Calculated properties

[HSE06@PBE] Hf3S4Se2, two-dimensional (2D) nanosheet, -1.5% biaxial strain in its plane: electron affinity (EA) = 4.70 eV
[r²SCAN] IIn2Sb, two-dimensional (2D) nanosheet (remark: doubtful): electron affinity (EA) = 2.63 eV
[PBEsol] VSeTe, sheet: electron affinity (EA) = 5.17 eV
[PBEsol] BiSb3Te6, two-dimensional (2D) nanosheet: electron affinity (EA) = 4.01 eV
[HSEsol] GeSb2Se4, two-dimensional (2D) nanosheet, +1% uniaxial strain in its plane, at right angles to a shortest lattice vector (remark: doubtful): electron affinity (EA) = 4.89 eV
[HSE06] SSe3Ti2, two-dimensional (2D) nanosheet, +1.5% biaxial strain in its plane: electron affinity (EA) = 5.38 eV
[BLYP] Mo2S3Se, two-dimensional (2D) nanosheet, -1.2% biaxial strain in its plane (remark: doubtful): electron affinity (EA) = 4.02 eV
[PBE] AsBiSe2Te, two-dimensional (2D) nanosheet (remark: doubtful): electron affinity (EA) = 4.85 eV
[PBEsol] Al2TeSe, sheet, +2% biaxial strain in its plane (remark: doubtful): electron affinity (EA) = 3.83 eV
[r²SCAN+rVV10] Ge2SeSn2Te3, two-dimensional (2D) nanosheet, +0.8% biaxial strain in its plane (remark: doubtful): electron affinity (EA) = 3.68 eV
[PBEsol] HfSSe, two-dimensional (2D) nanosheet: electron affinity (EA) = 5.04 eV
[MS2] GeSc2SeTe3, two-dimensional (2D) nanosheet (remark: doubtful): electron affinity (EA) = 4.74 eV